DFT results

At the LDA level, WNiB2 in Pnma shows a magnetic moment per atom of 0.00 μ_B/atom.
According to PBE, Cs2KCl in R-3m has a magnetic moment per atom of 0.00 μ_B/atom.
At the r2SCAN+rVV10 level, LiTaMoO6 in P42nm shows a magnetic moment per atom of 0.00 μ_B/atom.
According to r2SCAN, LiMgNi5Sb2 in P3m1 has a magnetic moment per atom of 0.00 μ_B/atom.
According to r2SCAN, BaLaMgSbO6 in P21/m has a magnetic moment per atom of 0.00 μ_B/atom.
According to r2SCAN+U, CoGeF8 in P21/c (remark: the magnetic order is undecided) has a magnetic moment per atom of 0.30 μ_B/atom.
According to r2SCAN, orthorhombic nickel germanide has a magnetic moment per atom of 0.00 μ_B/atom.
At the r2SCAN level, MgAgP in F-43m shows a magnetic moment per atom of 0.00 μ_B/atom.